First-principles data

r2SCAN gives MnPt2 (I41/amd) a states at Fermi level with spin-orbit coupling of 0.37 per eV per atom and a cohesive energy with spin-orbit coupling of 5.08 eV/atom.